First-principles data

At the binary-encounter-Bethe (BEB) theory on Hartree-Fock orbitals with an ωB97M-V threshold level, gaseous FeBr2 (name: iron dibromide) (remark: not checked against measurements; Hartree-Fock's electronic state may differ from DFT's) shows an electron-impact ionization rate constant (Maxwellian EEDF, Te = 2 eV) of 3.4e-16 m³/s, an electron-impact ionization rate constant (Maxwellian EEDF, Te = 3 eV) of 2.9e-15 m³/s, an electron-impact ionization rate constant (Maxwellian EEDF, Te = 5 eV) of 1.8e-14 m³/s and an electron-impact ionization rate constant (Maxwellian EEDF, Te = 10 eV) of 8.8e-14 m³/s. At the r2SCAN+rVV10 level, the antipolar Pbca phase of ZrO2 with 6.25% of the cations replaced by Gd, another 3.12% by Si and 1.56% of the O atoms removed for charge compensation (zero stress, one Zr29Gd2SiO63 special quasirandom structure (SQS)) shows an average volume per cation of 34.01 Å^3. According to GGA-PBEsol, wz-GaN with a cation-site Gd concentration of 33.3% ((0001) film, -1% biaxial strain, one Ga32Gd16N48 SQS, single-domain) (remark: not checked against measurements) has an e33 of 1.33 C m⁻², an e31 of -0.68 C m⁻², an e15 of -0.44 C m⁻² and a clamped-film piezoelectric coefficient e31,f of -1.38 C m⁻². At the a mean-field microkinetic model on optB88-vdW//rev-vdW-DF2 (worse than guessing on published processes) level, thermal ALD of NiAl on Al/Ni-terminated NiAl(110) from Ni(EtCp)2, then Al(CH3)3 (doses: 10 Pa for 2 s then 100 Pa for 10 s, with 5 s purges) (remark: this model missed its lab check; growth from the precursor alone may be false; the model has no sink for the precursor's carbon, so any that stays limits growth; no growth of NiAl, with solid C favoured; that may be false, as this functional puts deposition too far uphill) shows a net Al gain per ALD cycle at a substrate temperature of 100 °C of 0.00 atoms/nm² and a net Ni gain per ALD cycle at a substrate temperature of 100 °C of 0.00 atoms/nm². According to DD-r2SCAN, interstitial Hf in monoclinic HfO2 (P21/c) (net spin 0 μB at charge +2 and 1 μB at charge +1) has a mass-weighted atomic displacement between the relaxed +2 and +1 charge states of 2.53 amu^½ Å and a largest single-atom relaxation between charge states +2 and +1 of 0.13 Å. According to r²SCAN, a Zn atom (neighbours O at 1.91, 1.93 and 2.04 Å; H at 1.70 Å; nearest metal Zn at 2.97 Å; 1.7 Å from the defect) at an O vacancy holding two H (charge +2; as one H on metal and a hydroxyl; the missing O was bonded to 3 In and 1 Zn; nearest metals Zn at 1.9 Å, In at 2.2 Å, In at 2.2 Å, In at 2.7 Å and Zn at 3.3 Å) in amorphous In-Zn oxide (In:Zn = 1:1) (remark: not checked against measurements; a learned potential made the glass; the structure isn't a minimum in HSE06; without the cell's charged background, about 0.2 eV higher per unit of positive charge; with the core hole its sign may differ) has an initial-state Zn 1s binding energy relative to the average for zinc in the defect-free film of 0.88 eV and a Zn 1s BE shift (initial state only, same atom, defective minus pristine) of 0.94 eV. At the transition-state theory on ωB97M-V//r2SCAN+rVV10 level, the reaction NH3(g) → NH2* + H* (dissociative adsorption; NH2 goes to the Ga atom and H to the N atom) at two top atoms that surface each other across a trough (bare Ga and bare N) on GaN(10-10) surface without adsorbates (surface supercell of 1.32 nm²) (remark: r2SCAN+rVV10 missed its lab check on barriers) shows a log10 of the rate constant in s⁻¹ from the adsorbed state at 700 °C of 11.9, a log10 of the rate constant in s⁻¹ from the adsorbed state at 900 °C of 12.1 and a log10 of the rate constant in s⁻¹ from the adsorbed state at 1100 °C of 12.3. At the LAK level, NbRu (P4/mmm) (structure optimized with r2SCAN) (remark: the lattice has imaginary phonons at 295 K in one or more functionals) shows a specific Sharvin conductance, (001) plane of 1.44 ×10¹⁵ S/m², a specific Sharvin conductance, (100) plane of 1.22 ×10¹⁵ S/m², a specific Sharvin conductance, (110) plane of 1.22 ×10¹⁵ S/m², a specific Sharvin conductance, (101) plane of 1.41 ×10¹⁵ S/m² and a specific Sharvin conductance, (111) plane of 1.38 ×10¹⁵ S/m².